Calculated properties

low-density non-crystalline InGaZnO₄ (mass density 4.75 g/cm³), Ga atom (bonded to 4 O; 2.74 Å from the defect) at an O vacancy (charge +2; the missing O was bonded to 2 In and 1 Ga; nearest metals In at 1.9 Å, In at 2.5 Å, Ga at 2.7 Å, Ga at 3.4 Å and In at 3.8 Å) by HSE06 on r²SCAN geometries (remark: such values missed their lab check; a learned potential made the glass) → C_Q (e²qQ/h) of ⁷¹Ga -25.0 MHz